Calculated properties

Within HSE, a (001) film of CaLaSi2 (about 13 Å thick (on the ordered crystal's own axes), with Ga for the outermost Si) is found to have a work function of 4.1 eV. A slab cut parallel to the (100) plane of Au4Cu5Zn (thickness t ≈ 13 Å (ordered-cell indices), Hg substitution at the outermost Au sites) was studied in r²SCAN, where its work function equals 4.3 eV. TaWGe2Si2(110) surface (P4/mmm) (9.3 Å thick layer) was studied in HSE12s+SOC, where its work function equals 4.4 eV. Within r²SCAN, the (100) surface of BaPt4Si4 (I4/m) (8.4 Å film) is found to have a work function of 4.2 eV. Within MS0, VWMoGe6(100) surface (Fmm2) (7.0 Å thick layer) is found to have a work function of 4.2 eV. A neutral S vacancy (site 5 of 8) in a sheet of HfNbSn2S8 (36-atom cell) was studied in SOGGA, where its work function equals 5.4 eV. Co3AgCu2(11-20) surface (P3m1) (5.1 Å thick layer) was studied in r²SCAN, where its work function equals 4.3 eV. The (100) surface of KLaNb2O6 (I-42m) (5.6 Å film) was studied in r²SCAN, where its work function equals 2.9 eV. Within HSE, Zr6NbRh5(001) surface (Immm) (6.9 Å thick layer) is found to have a work function of 4.0 eV. Within SG4, Ir3Pt(110) surface (P4/mmm) (3.8 Å thick layer) is found to have a work function of 5.7 eV. MoIr2Al(110) surface (P4/mmm) (4.0 Å thick layer) was studied in HSE, where its work function equals 4.8 eV. The (11-20) surface of CoPt2Ni4 (R3m) (6.5 Å film) was studied in BEEF-vdW, where its work function equals 4.9 eV. Within optB88-vdW, PdBiTe(001) surface (P213) (13.3 Å thick layer) is found to have a work function of 4.6 eV. The (010) surface of Mg2Ag3In (Cmmm) (20.8 Å film) was studied in r²SCAN, where its work function equals 4.3 eV. Within N12, PtAg2Cu4(11-20) surface (R3m) (5.4 Å thick layer) is found to have a work function of 4.2 eV. Co2NiAl(100) surface (I-4m2) (5.4 Å thick layer) was studied in r²SCAN (remark: doubtful), where its work function equals 4.5 eV. The (010) surface of Mg5VRh6 (Cmmm) (12.9 Å film) was studied in rev-vdW-DF2, where its work function equals 4.1 eV. The (010) surface of WMoIrAg (Pmm2) (11.2 Å film) was studied in HSE, where its work function equals 5.0 eV. Within HSE, Ga2Sn2Bi(100) surface (P4/mbm) (4.3 Å thick layer) is found to have a work function of 4.3 eV. Within WC, the (110) surface of MnP-type PtGe (Pnma) (6.2 Å film) is found to have a work function of 4.7 eV. hexagonal niobium disilicide(0001) surface (6.6 Å thick layer) was studied in DFT-LDA, where its work function equals 4.3 eV. When NbSi2 (P6222) is measured, the work function is 4.34 eV. Within HSE, a slab cut parallel to the (001) plane of BaMgAg (with a thickness of about 9 Å, orientation given in the ordered crystal's own axes) is found to have a work function of 2.2 eV. Within GGA-PBEsol, CaMgCu(100) surface (P4/nmm) (16.9 Å thick layer) is found to have a work function of 3.1 eV. Within r²SCAN, Ti3Nb3Ge2Si(10-10) surface (P-62m) (11.8 Å thick layer) is found to have a work function of 4.0 eV. Mg3RhCu2In3(10-10) surface (P-62m) (6.6 Å thick layer) was studied in BLYP, where its work function equals 3.5 eV. Within GGA-PBEsol, BaRhPd2Ga4(11-20) surface (R-3m) (10.6 Å thick layer) is found to have a work function of 3.9 eV. SrNiCu2(11-20) surface (R3m) (10.3 Å thick layer) was studied in rVV10, where its work function equals 3.5 eV. Within vdW-DF3-opt1, PtAu(100) surface (Cmmm) (9.7 Å thick layer) is found to have a work function of 5.3 eV. A slab cut parallel to the (110) plane of Sc3Ru2Co (parent-cubic {110} orientation, thickness of about 9 Å, with replacement of the outermost cobalt by nickel) was studied in GGA-PBEsol, where its work function equals 4.1 eV. Within GGA-PBEsol, the (110) surface of HfTiTaPd (P4mm) (6.8 Å film) is found to have a work function of 4.3 eV. The (100) surface of Pd3Se2 (Cmcm) (3.6 Å film) was studied in SOGGA, where its work function equals 4.8 eV. Within GGA-PBEsol, Sr2Au3Al6(10-10) surface (P-62m) (20.6 Å thick layer) is found to have a work function of 3.3 eV.